Calculated properties

Task: estimate the r2SCAN result for N on O's site near the interface of amorphous HfO2 on amorphous InGaZn4O7 (1.9 Å into the amorphous InGaZn4O7 from interface 2, at a site bonded to 1 Ga + 1 In + 2 Zn, Fermi level at the VBM of amorphous InGaZn4O7, against N2 molecules and O2 molecules) (remark: one site in one model; a nearby site is lower; a lower state of another sort isn't counted; includes a wider rearrangement of the stack; not converged with the cell's size; not checked against measurements).
Answer: formation energy of the +5 charge state -0.41 eV and formation energy of the +4 charge state 0.73 eV

Q: What does RPBE//rev-vdW-DF2 give for CHCHC on the θ-CuAl2(101) surface terminated by Al and Cu (remark: the same calculation in rev-vdW-DF2 missed its lab check)?
A: The energy of formation from CH4(g) and H2(g) is 5.07 eV.

Q: What does RPBE//rev-vdW-DF2 give for SiHCl2 on Si-terminated CoSi2(111) with 3.6 preadsorbed CO per nm² (1.12 nm² cell) (remark: the same calculation in rev-vdW-DF2 missed its lab check on clean surfaces)?
A: The E_form (ref. HCl(g), SiH4(g), H2(g)) is -1.27 eV and the adsorption energy penalty vs. the clean surface (positive = weaker binding) is 0.47 eV.

Q: What does HSE06 give for interstitial O near the interface of amorphous Al2O3 on amorphous In3GaZn2O8 (2.2 Å into the amorphous Al2O3 from interface 1, bonded to 1 Al + 1 In + 1 O at charge +2, bonded to 2 Al + 1 In at charge -2, Fermi level at the VBM of amorphous In3GaZn2O8, against O2 molecules) (remark: one site in one model; the defect moves or rebonds away from this site; its depth differs with its charge; not checked against measurements)?
A: The formation energy of the -2 charge state is 5.30 eV.

Q: What does RPBE//rev-vdW-DF2 give for SiHF on Pt(111) (remark: the same calculation in rev-vdW-DF2 missed its lab check)?
A: The E_form (ref. HF(g), SiH4(g), H2(g)) is -2.49 eV.

Q: What does r2SCAN give for interstitial H near the interface of Al2O3 on In-terminated InP(001) (1.7 Å into the InP from interface 2, the lower cation-terminated (001) face of InP against Al2O3, bonded to 1 P at charge +1, bonded to 1 P at charge -1, Fermi level at the VBM of InP, against H2 molecules) (remark: one site in one model; its depth differs with its charge; not checked against measurements)?
A: The formation energy of the -1 charge state is 1.95 eV.

Task: estimate the optB88-vdW//rev-vdW-DF2 result for SiH3SiH2 on Ni/Si-terminated NiSi(111) with 1.9 dmap nm⁻² preadsorbed (1.54 nm² cell, dmap: 1-dimethylamino-2-propoxide) (remark: the same calculation in rev-vdW-DF2 missed its lab check on clean surfaces; the layer has a lower arrangement that the search missed).
Answer: energy of formation from SiH4(g) and H2(g) -0.90 eV

Q: What does r²SCAN+rVV10//rev-vdW-DF2 give for CH3O* on hfac-precovered Ir(111) (1.9 hfac/nm²) (1.61 nm² cell, hfac: hexafluoroacetylacetonate) (remark: the same calculation in rev-vdW-DF2 missed its lab check on clean surfaces)?
A: The E_form (ref. CH4(g), H2O(g), H2(g)) is 1.03 eV.